Simulation summary

Q³ α-cristobalite SiO2(101) surface (4.9 SiOH nm⁻²), band of the O-H stretch of hydrogen-bonded OH bonded to Si (the higher in wavenumber of 2 such; one mode per cell) at the reacting site after the step O-H* + RuCpEt(CO)2 → O-Ru(C5H5)(CO)2* + C2H6, 1.6 nm² surface cell
functional: r2SCAN+rVV10
remark: the product may have lower forms
avg. bond length (stretching bonds): 0.972 Å
Cartesian interatomic force constant along the bond: 45.4 eV/Å²
H···O hydrogen bond distance: 2.18 Å